Calculated properties

Q: What does DFT-PBEsol give for ordered Hf0.5Ti0.5Si2 (P21/m)?
A: The average distance between Ti and its 10 nearest neighbours is 2.689 Å.